Crystal	System	Functional	Change in outward dipole moment per cell after the reaction step and removal of any gaseous product, relative to the surface before the step [e Å]
Ge(111), with one H on each top Ge atom	etch step (*Ge)3GeH + CF3(g) → (*Ge)3Ge• + CHF3(g) (CF3• taking H), 1.25 nm² cell	r²SCAN+rVV10	-0.03